DFT results

[DFT-r2SCAN] Cs2CdGe (Cmcm): atomic volume = 42 Å³ per atom
[DFT-r2SCAN] orthorhombic Mg3Ni6Si5 (Pmmn, #59): atomic volume = 13 Å³ per atom
[r2SCAN+rVV10] orthorhombic Cs2Mg3SiAs4 (C222, #21): atomic volume = 28 Å³ per atom
[DFT-r2SCAN] monoclinic NaCa2OsO6 (P21/c, #14): atomic volume = 12 Å³ per atom
[r2SCAN+rVV10] monoclinic Cs2MgBe2Se4 (C2/m, #12): atomic volume = 25 Å³ per atom
[r2SCAN+rVV10] tetragonal C10H6Br4Cl2CoN2 (P-4b2, #117): atomic volume = 14 Å³ per atom
[DFT-r2SCAN] hexagonal Sc3RuPd2Ga3 (P-62m, #189): atomic volume = 17 Å³ per atom
[DFT-r2SCAN] tetragonal MgNiIn5 (P4/mmm, #123): atomic volume = 22 Å³ per atom